Simulation summary

Q: What does r²SCAN+U give for rhombohedral YBiCr2O6 [R3]?
A: The P_s is 51.9 μC/cm2, the upper-bound estimate of the polarization reversal barrier E_b is 10.5 meV atom⁻¹, the polar well depth ΔE per atom (upper bound) is 10.5 meV atom⁻¹, the intrinsic coercive field E_c (upper bound) is 4.4 MV/cm and the energy of the nonpolar reference structure relative to the polar phase is 10.5 meV atom⁻¹.

Q: What does r²SCAN+rVV10 give for C8H6CdClN3O3S [P21]?
A: The P_s is 1.0 μC/cm2, the upper-bound estimate of the polarization reversal barrier E_b is 2.1 meV atom⁻¹, the polar well depth ΔE per atom (upper bound) is 2.1 meV atom⁻¹, the intrinsic coercive field E_c (upper bound) is 44.2 MV/cm and the energy of the nonpolar reference structure relative to the polar phase is 2.1 meV atom⁻¹.

Q: What does r²SCAN+U+rVV10 give for monoclinic MnGa2Cl8 [Pc]?
A: The P_s is 41.4 μC/cm2, the upper-bound estimate of the polarization reversal barrier E_b is 183 meV atom⁻¹, the polar well depth ΔE per atom (upper bound) is 183 meV atom⁻¹, the intrinsic coercive field E_c (upper bound) is 68.6 MV/cm and the energy of the nonpolar reference structure relative to the polar phase is 183 meV atom⁻¹.

Q: What does r²SCAN give for Ca2GaAlO5 [Ima2]?
A: The P_s is 35.8 μC/cm2, the upper-bound estimate of the polarization reversal barrier E_b is 57.5 meV atom⁻¹, the polar well depth ΔE per atom (upper bound) is 57.5 meV atom⁻¹, the intrinsic coercive field E_c (upper bound) is 34.8 MV/cm and the energy of the nonpolar reference structure relative to the polar phase is 57.5 meV atom⁻¹.

Task: estimate the r²SCAN result for Ba2BiVO6 [Cmc21].
Answer: P_s 11.2 μC/cm2, upper-bound estimate of the polarization reversal barrier E_b 15.1 meV atom⁻¹, polar well depth ΔE per atom (upper bound) 5.3 meV atom⁻¹, intrinsic coercive field E_c (upper bound) 50.2 MV/cm and energy of the nonpolar reference structure relative to the polar phase 5.3 meV atom⁻¹

Q: What does r²SCAN give for CaZn7O8 [P3m1]?
A: The P_s is 79.4 μC/cm2, the upper-bound estimate of the polarization reversal barrier E_b is 53.0 meV atom⁻¹, the polar well depth ΔE per atom (upper bound) is 53.0 meV atom⁻¹, the intrinsic coercive field E_c (upper bound) is 17.8 MV/cm and the energy of the nonpolar reference structure relative to the polar phase is 53.0 meV atom⁻¹.

Q: What does r²SCAN give for orthorhombic BaTa6O16 [Amm2]?
A: The P_s is 22.1 μC/cm2, the upper-bound estimate of the polarization reversal barrier E_b is 49.7 meV atom⁻¹, the polar well depth ΔE per atom (upper bound) is 21.5 meV atom⁻¹, the intrinsic coercive field E_c (upper bound) is 71.7 MV/cm and the energy of the nonpolar reference structure relative to the polar phase is 21.5 meV atom⁻¹.

Q: What does r²SCAN+U give for monoclinic Ba2V3O9 [P21]?
A: The P_s is 7.9 μC/cm2 and the upper-bound estimate of the polarization reversal barrier E_b is 6.9 meV atom⁻¹.